Calculated properties

compound; system; theory; remark; result
Ge(111) with a monolayer of H (one on each outermost Ge atom); etch step (*Ge)GeCl3 + HF(g) → *GeH + GeCl3F(g) (HF breaking the last Ge-Ge back bond), 1.25 nm² cell; rev-vdW-DF2//r2SCAN+rVV10; not checked against measurements; "adsorption energy E_ads before reaction (negative = exothermic) -0.25 eV; E_rxn (non-interacting products minus non-interacting reactants) 0.63 eV; E(adsorbed products) − E(separated reactants) 0.37 eV; desorption energy of the gas-phase product 0.25 eV"
α-cristobalite SiO2(101) with 4.9 Cl per nm²; "etch step (*O)2SiCl2 + Cl2(g) → (*O)SiCl3 + *OCl (Cl2 breaking the Si-O back bond; once the site has reacted with 1 HCl), 1.63 nm² cell"; HSE06-D3(BJ)//r2SCAN+rVV10 with a CCSD(T) cluster correction; not checked against measurements; "adsorption energy E_ads before reaction (negative = exothermic) -0.27 eV; product energy relative to the separated reactants 1.37 eV"
bare m-ZrO2(001) surface; etch step CHF3(g) → CF2 (near the surface, with no covalent bond to it) + F (on 2 Zr) + H (on 1 O) (CHF3 breaking its C-F bond), 1.07 nm² cell; HSE06-D3(BJ)//r2SCAN+rVV10; "not checked against measurements; the surface is metastable, as it has a lower form"; "E_ads before reaction (negative = bound) -0.50 eV; reaction energy relative to the separated reactants -0.25 eV"
amorphous HfOF2; ligand transfer F* + HCl → Cl* + HF, which hands Cl to a top Hf atom (originally bonded to 6 F), 1.39 nm² cell; r2SCAN+rVV10; "not checked against measurements; one site of one small amorphous model"; "E_ads before reaction (negative = bound) -0.58 eV; energy of the separated products relative to the separated reactants 0.26 eV; reaction energy to the adsorbed products, referenced to the separated reactants, excluding desorption -0.11 eV; product desorption energy 0.37 eV"
fluorinated β-Ga2O3(010), with 11.6 F per nm²; ligand transfer F* + BCl3 → Cl* + BFCl2, which hands Cl to a top Ga atom (originally bonded to 3 F and 2 O), 1.37 nm² cell; RPBE//r2SCAN+rVV10; "not checked against measurements; the surface is metastable, as it has a lower form"; E_ads before reaction (negative = bound) -0.19 eV
hydroxylated α-Al2O3(0001), with 15.3 bridging OH per nm²; reaction O-H* + Sn(OMe)4 → O-Sn(OMe)3* + MeOH (first ligand exchange), 1.37 nm² cell; rev-vdW-DF2//r2SCAN+rVV10; not checked against measurements; "adsorption energy E_ads of the reactant (negative = exothermic) -1.88 eV; E_rxn (non-interacting reactants to non-interacting products) -1.08 eV; final-state energy with the by-product desorbed, referenced to the isolated reactants (best site found) -1.69 eV; ΔE_rxn from separated reactants to products still adsorbed on the surface -1.86 eV; desorption energy of the gas-phase product 0.78 eV"
clean AlAs(110); "reaction Ga(C2H5)3(g) → Ga(C2H5)2* + C2H5* (dissociative adsorption; Ga(C2H5)2 goes to the As atom and C2H5 to the Al atom) at two bonded surface atoms (bare Al and bare As), 1.36 nm² cell"; RPBE//r2SCAN+rVV10; not checked against measurements; "E_ads before reaction (negative = bound) 0.04 eV; reaction energy from separated reactants to product -0.34 eV"
otherwise H-terminated Si(001)-(2×1) with rebonded SB steps; reaction Ge2H6(g) → Ge2H5* + H* (dissociative adsorption) at the two atoms of the upper terrace's last dimer (bare Si and bare Si), 4.73 nm² cell; RPBE//r2SCAN+rVV10; not checked against measurements; "E_ads before reaction (negative = bound) 0.09 eV; reaction energy from separated reactants to product -1.85 eV"
clean GaN(10-10); reaction MeOH → OMe* + H* (dissociative adsorption), 0.99 nm² cell; r2SCAN+rVV10; not checked against measurements; "E_ads before reaction (negative = bound) -1.23 eV; reaction energy from separated reactants to product -2.16 eV; reaction energy ΔE, separated reactants → product, at the most favorable site found -2.45 eV"
clean (11-20) surface of InN; "reaction H2O(g) → OH* + H* (dissociative adsorption; OH goes to the In atom and H to the N atom) at two bonded surface atoms (bare In and bare N), 1.40 nm² cell"; rev-vdW-DF2//r2SCAN+rVV10; not checked against measurements; "E_ads before reaction (negative = bound) -1.27 eV; reaction energy from separated reactants to product -1.42 eV"
hydroxylated anatase-phase TiO2 (001), terminal OH site density 4.7 per nm²; reaction O-H* + Ti(OEt)4 → O-Ti(OEt)3* + EtOH (first ligand exchange), 1.28 nm² cell; HSE06-D3(BJ)//r2SCAN+rVV10; not checked against measurements; "E_ads before reaction (negative = bound) -2.28 eV; best-site reaction energy including product desorption, from separated reactants to separated products (best of the sites found) -1.65 eV"
unpassivated 4H-SiC(11-20); etch step CCl4(g) → CCl3 (on 1 Si) + Cl (on 1 Si), where the CCl3 is held only through its Cl, with no bond from its C to the surface (CCl4 breaking its C-Cl bond), 1.07 nm² cell; RPBE//r2SCAN+rVV10; not checked against measurements; E_ads before reaction (negative = bound) 0.18 eV
amorphous HfO2 with 6.7 OH per nm²; "reaction O-AlCl2* + H2O → O-AlCl(OH)* + HCl (co-reactant's ligand exchange; following O-H* + AlCl3 → O-AlCl2* + HCl; the grafted Al is bonded to one O and one OH of the surface), 1.19 nm² cell"; RPBE//r2SCAN+rVV10; "not checked against measurements; one patch of a glass that a learned potential made"; "adsorption energy E_ads of the reactant (negative = exothermic) -0.08 eV; E_rxn (non-interacting reactants to non-interacting products) 0.41 eV; final-state energy with the by-product desorbed, referenced to the isolated reactants (best site found) 0.31 eV; ΔE_rxn from separated reactants to products still adsorbed on the surface 0.29 eV; desorption energy of the gas-phase product 0.12 eV"
clean (10-10) surface of Al0.5Ga0.5N; "reaction Ga(CH3)3(g) → Ga(CH3)2* + CH3* (dissociative adsorption; Ga(CH3)2 goes to the N atom and CH3 to the Ga atom) at two bonded surface atoms (bare Ga and bare N), 1.27 nm² cell"; rev-vdW-DF2//r2SCAN+rVV10; "not checked against measurements; one random arrangement of the alloy"; "E_ads before reaction (negative = bound) -1.67 eV; reaction energy from separated reactants to product -2.39 eV"
(01-12) GaF3 at the fivefold site; "ligand transfer F* + BCl3 → Cl* + BFCl2, which hands Cl to a top Ga atom (originally bonded to 5 F; already with 1 Cl in place of as many F), 2.01 nm² cell"; RPBE//r2SCAN+rVV10; not checked against measurements; E_ads before reaction (negative = bound) 0.09 eV
bare (110) surface of rutile GeO2; "etch step *GeBr2 + HBr(g) → *GeBr2-Br + H (on 1 O) (HBr splitting its H-Br bond; once the site has reacted with 2 HBr), 1.07 nm² cell"; rev-vdW-DF2//r2SCAN+rVV10; "not checked against measurements; sensitive to the slab's thickness"; adsorption energy E_ads before reaction (negative = exothermic) -0.49 eV
HfF4 (amorphous); ligand transfer F* + SiHCl(CH3)2 → H* + SiFCl(CH3)2, which hands H to a top Hf atom (originally bonded to 6 F), 1.39 nm² cell; ωB97M-V//r2SCAN+rVV10; "not checked against measurements; one site of one small amorphous model"; "E_ads before reaction (negative = bound) -0.88 eV; energy of the separated products relative to the separated reactants 0.79 eV; reaction energy to the adsorbed products, referenced to the separated reactants, excluding desorption 0.03 eV; product desorption energy 0.76 eV"
otherwise H-covered GaN(0001); "reaction NH3(g) + CH3* → NH2* + CH4(g) (exchange with a surface group; the molecule's H atom bonds to the surface group's C atom, and the rest of the molecule stays on the surface) at a surface Al atom next to Ga, H on three top atoms in four, a neighbouring Ga bears H, 1.05 nm² cell"; ωB97M-V//r2SCAN+rVV10; not checked against measurements; "E_ads before reaction (negative = bound) -2.02 eV; reaction energy with both reactants and products at infinite separation -1.07 eV; reaction energy to the adsorbed product state, referenced to the separated reactants, before desorption -1.42 eV; desorption energy of the gaseous product 0.36 eV"
ScF3(100) at its fivefold site; "ligand transfer F* + Al(CH3)3 → CH3* + AlF(CH3)2, which hands CH3 to a top Sc atom (originally bonded to 5 F; already with 1 CH3 in place of as many F), 1.62 nm² cell"; HSE06-D3(BJ)//r2SCAN+rVV10; not checked against measurements; "E_ads before reaction (negative = bound) -1.79 eV; energy of the separated products relative to the separated reactants 1.40 eV; reaction energy to the adsorbed products, referenced to the separated reactants, excluding desorption -0.73 eV; product desorption energy 2.13 eV"
β-Si3N4(0001) with 6.0 NH2 and 6.0 NH per nm²; reaction N-H* + MnCp2 → N-Mn(C5H5)* + CpH (first ligand exchange), 1.50 nm² cell; rev-vdW-DF2//r2SCAN+rVV10; "not checked against measurements; a bond of the adsorbed molecule has already changed"; E_ads before reaction (negative = bound) -0.68 eV
2×1-reconstructed silicon (001) surface passivated with hydrogen; "reaction GeCl4(g) + H* → GeCl3* + HCl(g) (exchange with a surface group; the two bonds swap partners) at a surface Ge atom next to Si, 2.36 nm² cell"; rev-vdW-DF2//r2SCAN+rVV10; not checked against measurements; "adsorption energy E_ads of the reactant (negative = exothermic) -0.34 eV; E_rxn (non-interacting reactants to non-interacting products) -0.54 eV"
hydroxylated bixbyite In2O3(111) with 3.4 bridging OH/nm²; "reaction O-H* + InMe2(dmp) → O-InMe(dmp)* + CH4 (first ligand exchange; dmp = 3-dimethylaminopropyl), 1.78 nm² cell"; HSE06-D3(BJ)//r2SCAN+rVV10; "not checked against measurements; a bond of the adsorbed molecule has already changed"; E_ads before reaction (negative = bound) -1.59 eV
otherwise bare InAs(110); "reaction AsH2C(CH3)3(g) + CH3* → AsHC(CH3)3* + CH4(g) (exchange with a surface group; the molecule's H atom bonds to the surface group's C atom, and the rest of the molecule stays on the surface) at a surface In atom, a neighbouring As bears H, 1.57 nm² cell"; RPBE//r2SCAN+rVV10; not checked against measurements; "E_ads before reaction (negative = bound) -0.07 eV; reaction energy with both reactants and products at infinite separation -0.75 eV; reaction energy to the adsorbed product state, referenced to the separated reactants, before desorption -0.57 eV; desorption energy of the gaseous product -0.18 eV"
bare Ag(111); reaction H2O → OH* + H* (dissociative adsorption), 1.15 nm² cell; RPBE//r2SCAN+rVV10; not checked against measurements; "E_ads before reaction (negative = bound) 0.05 eV; reaction energy from separated reactants to product 1.65 eV; reaction energy ΔE, separated reactants → product, at the most favorable site found 1.27 eV"
(01-12) facet of InF3; ligand transfer F* + SiCl(CH3)3 → Cl* + SiF(CH3)3, which hands Cl to a top In atom (originally bonded to 6 F), 1.17 nm² cell; ωB97M-V//r2SCAN+rVV10; not checked against measurements; "E_ads before reaction (negative = bound) -0.46 eV; energy of the separated products relative to the separated reactants -0.71 eV; reaction energy to the adsorbed products, referenced to the separated reactants, excluding desorption -1.30 eV; product desorption energy 0.58 eV"
F-terminated wurtzite ZnO(10-10) with 11.9 F/nm²; ligand transfer F* + Sn(CH3)4 → CH3* + SnF(CH3)3, which hands CH3 to a top Zn atom (originally bonded to 4 F and 1 O), 1.34 nm² cell; HSE06-D3(BJ)//r2SCAN+rVV10; "not checked against measurements; the surface is metastable, as it has a lower form"; "E_ads before reaction (negative = bound) -0.54 eV; energy of the separated products relative to the separated reactants 0.51 eV; reaction energy to the adsorbed products, referenced to the separated reactants, excluding desorption -0.41 eV; product desorption energy 0.92 eV; ΔE (separated reactants → separated products, most stable surface structure found) 0.41 eV"
bare monoclinic WO3(001); reaction H2S → SH* + H* (dissociative adsorption), 1.08 nm² cell; rev-vdW-DF2//r2SCAN+rVV10; not checked against measurements; "E_ads before reaction (negative = bound) -0.78 eV; reaction energy from separated reactants to product 0.21 eV"
bare W(110) surface; reaction MoO2Cl2 → MoOCl2* + O* (dissociative adsorption), 1.13 nm² cell; r2SCAN+rVV10; not checked against measurements; E_ads before reaction (negative = bound) -5.16 eV
clean (110) surface of InP; "reaction AsH2C(CH3)3(g) → AsH2* + C(CH3)3* (dissociative adsorption; AsH2 goes to the In atom and C(CH3)3 to the P atom) at two bonded surface atoms (bare In and bare P), 1.47 nm² cell"; ωB97M-V//r2SCAN+rVV10; not checked against measurements; "E_ads before reaction (negative = bound) -1.05 eV; reaction energy from separated reactants to product -1.48 eV"
clean (110) surface of GaAs; "reaction CCl4(g) → CCl3* + Cl* (dissociative adsorption; CCl3 goes to the As atom and Cl to the Ga atom) at two top atoms that face each other across a trough (bare Ga and bare As), 1.35 nm² cell"; HSE06-D3(BJ)//r2SCAN+rVV10; not checked against measurements; "E_ads before reaction (negative = bound) -0.57 eV; reaction energy from separated reactants to product -1.67 eV"
(100) facet of LiF; ligand transfer F* + MoO2Cl2 → Cl* + MoO2FCl, which hands Cl to a top Li atom (originally bonded to 5 F), 1.18 nm² cell; ωB97M-V//r2SCAN+rVV10; not checked against measurements; "E_ads before reaction (negative = bound) -0.62 eV; energy of the separated products relative to the separated reactants 0.29 eV"